DFT results

We ran r2SCAN+rVV10 on TiSnPtS6 (P3m1) (+1.6% biaxial strain in the (0001) plane) and found that its average volume per atom is 20.9 Å^3/atom.